With HSE06 ΔSCF on r2SCAN+rVV10 geometries, we obtain for an O atom (bonded to H and S; donating an H bond to O) of intact adsorbed MeSO3H on hydroxylated monoclinic ZrO2(-111), with 4.5 bridging OH per nm² (coverage 0.75 per nm²) (remark: its lab check passed, but had no case like this; at best metastable, as a reacted form is lower; a bond of the surface opens) an O 1s binding energy (referenced to the vacuum level of the adsorbate-free surface, calibrated to one measured line) of 537.88 eV and a ΔE_B(O 1s) relative to the substrate line of 3.24 eV.
With HSE06 ΔSCF on r2SCAN+rVV10 geometries, we obtain for an O atom (in O3; bonded to 2 O) of reacted O3 (turned into CH3O3 (with CH3 from the slab, on Si)) on amorphous SiO2 surface with OSiMe3 and OH densities of 2.1 and 2.1 nm⁻², respectively (adsorbed at a surface density of 0.69 × 10¹⁴ per cm²) (remark: its lab check passed, but had no case like this; one small patch, and a learned potential made the glass; the surface is metastable, as it has a lower form; other products may be lower; less sure, as electrons probably drifted into a level that the hole pulls down) an O 1s binding energy (referenced to the vacuum level of the adsorbate-free surface, calibrated to one measured line) of 539.78 eV and a ΔE_B(O 1s) relative to the substrate line of 2.24 eV.
With r2SCAN ΔSCF on r2SCAN+rVV10 geometries, we obtain for a surface O atom (bonded to H and 2 Zn; donating an H bond to O; 0.2 Å above the adsorbate-free surface's top heavy atom; one of 2 alike) beside intact adsorbed N2H4 on (0001) face of wurtzite-structure ZnO after hydroxylation, carrying 5.6 OH bridges per nm² (adsorbed at a surface density of 0.92 × 10¹⁴ per cm²) (remark: the slab has an unscreened polarization field; the slab's own field lowers the top's lines by roughly 0.2 eV against the substrate's; a bond of the surface opens) an O 1s binding energy (referenced to the vacuum level of the adsorbate-free surface, calibrated to one measured line) of 534.03 eV, a ΔE_B(O 1s) relative to the substrate line of 0.76 eV and an initial-state contribution to the O 1s core-level shift relative to the substrate peak of -0.16 eV.
With HSE06 ΔSCF on r2SCAN+rVV10 geometries, we obtain for an O atom (bonded to C; O-C 1.14 Å; one of 3 alike) of intact adsorbed Mo(CO)6 on clean β-Ga2O3(010) slab (adsorbed at a surface density of 0.73 × 10¹⁴ per cm²) (remark: its lab check passed, but had no case like this; the surface is metastable, as it has a lower form) an O 1s binding energy (referenced to the vacuum level of the adsorbate-free surface, calibrated to one measured line) of 539.69 eV and a ΔE_B(O 1s) relative to the substrate line of 3.40 eV.
With r2SCAN ΔSCF on r2SCAN+rVV10 geometries, we obtain for an O atom (in C4H10O3P; bonded to P, and to Mo of the surface; accepting an H bond from O) of reacted BuPO3H2 (split into C4H10O3P (on Mo) and H (on O)) on Mo(110) with one threefold-site O atom per two top-layer Mo atoms (2×1 periodicity) (adsorbed at a surface density of 0.55 × 10¹⁴ per cm²) (remark: its lab check passed, but had no case like this; other products may be lower) an O 1s BE (vs. E_F, one-point calibration to experiment) of 531.53 eV.
With PBEsol ΔSCF on r2SCAN geometries, we obtain for an O atom (bonded to 3 Al at 1.87 to 1.93 Å and 1 Ti at 2.20 Å; bonded to the added Al; 2.1 Å into the amorphous Al2O3 from the electrode's outer plane) at Al on N's site (2.1 Å into the amorphous Al2O3 from the electrode's outer plane) in a stack of metal-insulator-metal stack (amorphous Al2O3, TiN(001) electrodes, O excess of 5.2 atoms/nm²) (remark: atoms' shifts narrowly missed their lab check; one small model of the interface; the stack has a lower, rebuilt form; includes a wider rearrangement of the stack; atoms move off their sites; the oxide's binding energies are probably too high) an O 1s core-electron binding energy (CEBE) from the Fermi level, with one-line calibration to experiment of 531.94 eV.
Calculations on an O atom (bonded to C, and to Al of the surface) of intact adsorbed acetic acid on clean α-Al2O3(1-102) surface (adsorbed at a surface density of 0.82 × 10¹⁴ per cm²) with HSE06 ΔSCF on r2SCAN+rVV10 geometries (remark: at best metastable, as a reacted form is lower) yield an O 1s binding energy (referenced to the vacuum level of the adsorbate-free surface, calibrated to one measured line) of 536.98 eV and a ΔE_B(O 1s) relative to the substrate line of 1.07 eV.
With r2SCAN ΔSCF on r2SCAN+rVV10 geometries, we obtain for an O atom (bonded to C and Al, and to Hf of the surface) of intact adsorbed AlMe2(OiPr) on bare m-HfO2(-111) surface (adsorbed at a surface density of 0.76 × 10¹⁴ per cm²) (remark: its lab check passed, but had no case like this) an O 1s binding energy (referenced to the vacuum level of the adsorbate-free surface, calibrated to one measured line) of 536.95 eV, a ΔE_B(O 1s) relative to the substrate line of 1.47 eV, an initial-state contribution to the O 1s core-level shift relative to the substrate peak of 0.57 eV and a final-state (screening) contribution to the O 1s binding energy shift from the substrate line of 0.90 eV.
Calculations on an O atom (bonded to H and C; donating an H bond to O) of intact adsorbed hexafluoroacetylacetone (enol) on a-Si2N2O carrying 1.7 NH2, 3.4 OH and 3.4 NH groups per square nanometre (adsorbed at a surface density of 0.85 × 10¹⁴ per cm²) with PBEsol ΔSCF on r2SCAN+rVV10 geometries (remark: its lab check passed, but had no case like this; one small patch, and a learned potential made the glass; the surface is metastable, as it has a lower form; at best metastable, as a reacted form is lower) yield an O 1s binding energy (referenced to the vacuum level of the adsorbate-free surface, calibrated to one measured line) of 537.69 eV and a ΔE_B(O 1s) relative to the substrate line of 1.34 eV.
Calculations on a surface O atom (bonded to 2 Ir, and to Ti of the adsorbate; 0.3 Å above the adsorbate-free surface's top heavy atom) beside reacted TiBr4 (split into Br3Ti (on Ir and O) and Br (on Ir)) on p(2×2)-O/Ir(111) (0.25 ML, fcc hollow) (adsorbed at a surface density of 0.98 × 10¹⁴ per cm²) with r2SCAN ΔSCF on r2SCAN+rVV10 geometries (remark: its lab check passed, but had no case like this; other products may be lower) yield an O 1s BE (vs. E_F, one-point calibration to experiment) of 529.73 eV.
With r2SCAN ΔSCF on r2SCAN+rVV10 geometries, we obtain for an O atom (in a molecule with no bond to the surface; bonded to C and Si) of intact adsorbed SiMe3(OEt) on Ru(0001) surface with a 1/4 ML p(2×2) oxygen adlayer in hcp hollow sites (adsorbed at a surface density of 0.99 × 10¹⁴ per cm²) (remark: its lab check passed, but had no case like this) an O 1s BE (vs. E_F, one-point calibration to experiment) of 531.75 eV.
Calculations on a surface O atom (bonded to 3 Ti, and to Ti of the adsorbate; 0.5 Å below the adsorbate-free surface's top heavy atom) beside the adsorbed product of the step Ti(OiPr)4 → Ti(OiPr)3* + OiPr* on clean (101) face of TiO2 in the anatase structure (adsorbed at a surface density of 0.86 × 10¹⁴ per cm²) with PBEsol ΔSCF on r2SCAN+rVV10 geometries (remark: its lab check passed, but had no case like this; the product may have lower forms) yield an O 1s binding energy (referenced to the vacuum level of the adsorbate-free surface, calibrated to one measured line) of 536.06 eV and a ΔE_B(O 1s) relative to the substrate line of 0.39 eV.
Calculations on a surface O atom (bonded to 2 La, and to Si of the adsorbate; accepting an H bond from O; level with the adsorbate-free surface's top heavy atom) beside the adsorbed product of the step O-H* + SiH3(NiPr2) → O-SiH3* + HNiPr2 on hexagonal La2O3(0001) hydroxylated to 10.0 OH groups/nm² (adsorbed at a surface density of 0.83 × 10¹⁴ per cm²) with HSE06 ΔSCF on r2SCAN+rVV10 geometries (remark: its lab check passed, but had no case like this; one of several forms of this termination; the surface is metastable, as it has a lower form; the product may have lower forms; a little less sure, as it converged slowly) yield an O 1s binding energy (referenced to the vacuum level of the adsorbate-free surface, calibrated to one measured line) of 534.13 eV.
Calculations on an O atom (bonded to 1 Hf at 2.09 Å and 3 Ti at 2.12 to 2.19 Å; 1.3 Å outside the electrode's outer plane) in a stack of metal-insulator-metal stack (amorphous HfO2, TiN(111) electrodes, O excess of 5.2 atoms/nm²) with PBEsol ΔSCF on r2SCAN geometries (remark: atoms' shifts narrowly missed their lab check; one small model of the interface; the stack has a lower, rebuilt form; the oxide's binding energies are probably too high) yield an O 1s core-electron binding energy (CEBE) from the Fermi level, with one-line calibration to experiment of 531.37 eV.
Calculations on an O atom (in ClMoO2; bonded to Mo, and to W of the surface) of reacted MoO2Cl2 (split into ClMoO2 (on W) and Cl (on W)) on W(110) with one threefold-site O atom per two top-layer W atoms (2×1 periodicity) (adsorbed at a surface density of 0.88 × 10¹⁴ per cm²) with PBEsol ΔSCF on r2SCAN+rVV10 geometries (remark: its lab check passed, but had no case like this; other products may be lower) yield an O 1s BE (vs. E_F, one-point calibration to experiment) of 530.62 eV.